K3NaCu2As2 (space group Pm, no. 6) was studied in HSE06, where its mean distance from Na to its 15 nearest neighbours equals 3.608 Å and its mean distance from K to its 15 nearest neighbours equals 3.623 Å.